DFT results

- HfO2 (101) [P42/nmc] on top of Pt (111) [Fm-3m], which rearranged: r²SCAN+rVV10 (remark: this method missed its lab check) out-of-plane ε_∞ of the film 4.77
- AlF3 (01-12) [R-3c] on top of TiC (100) [Fm-3m]: r²SCAN+rVV10 (remark: this method missed its lab check) out-of-plane ε_∞ of the film 1.98